We ran DFT-r2SCAN on Ca3Au2Ga7 in R-3m and found that its energy width ΔE of the hyperbolic window is 0.00 eV and its mean imaginary part of the interband dielectric function from 800 to 2500 nm is 46.